Sr5Sn2As6 (Pbam)
functional: r²SCAN+rVV10 shifted to the HSE06 gap
refractive index at 589 nm (along a): 3.55
refractive index at 589 nm (along b): 3.56
refractive index at 589 nm (along c): 3.70

orthorhombic NiPbNa₂F₈ (Cmmm)
functional: r²SCAN+U shifted to the HSE06 gap
refractive index at 589 nm (along a): 1.53
refractive index at 589 nm (along b): 1.49
refractive index at 589 nm (along c): 1.59

orthorhombic ordered Hg₀.₅Zn₀.₅S (Pmc2₁)
functional: r²SCAN shifted to the HSE06 gap
refractive index at 589 nm (along a): 2.67
refractive index at 589 nm (along b): 2.77
refractive index at 589 nm (along c): 2.82

orthorhombic BiCs₅O (Immm)
functional: r²SCAN shifted to the HSE06 gap + SOC
refractive index at 589 nm (along a): 2.68
refractive index at 589 nm (along b): 2.89
refractive index at 589 nm (along c): 3.26

CaMgSi (P4/nmm)
functional: r²SCAN shifted to the HSE06 gap
refractive index at 589 nm (across c): 5.31
refractive index at 589 nm (along c): 5.66

rhombohedral Ca₃Sb₂Te₂S₄ (R3̄m)
functional: r²SCAN shifted to the HSE06 gap + SOC
refractive index at 589 nm (across c): 4.26
refractive index at 589 nm (along c): 3.61

monoclinic SnSr₂Se₂S₂ (P2₁/m)
functional: r²SCAN+rVV10 shifted to the HSE06 gap
refractive index at 589 nm (along b): 2.44
refractive index at 589 nm (nearly perpendicular to the bc plane): 2.45
refractive index at 589 nm (at 3° from c): 2.59

rhombohedral V₃NaK₂F₁₂ (R3̄)
functional: r²SCAN+U shifted to the HSE06 gap
refractive index at 589 nm (across c): 1.49
refractive index at 589 nm (along c): 1.51